{"formula": "regular Si-O bond near the interface of SiO2 on Si0.75Ge0.25(001) strained to Si", "case": "0.6 Å into the Si0.75Ge0.25 from interface 1, total charge 0, reaction: Si-O + H2 → Si-H + H-O", "xc": "HSE06 + transition-state theory with a kT/h prefactor", "remark": "one path at one site in one model; the reactants have a lower arrangement; not checked against measurements", "log10 of the ZPE-corrected forward rate constant in s⁻¹ at 125 °C": -15.6, "log10 of the ZPE-corrected forward rate constant in s⁻¹ at 400 °C": -3.7}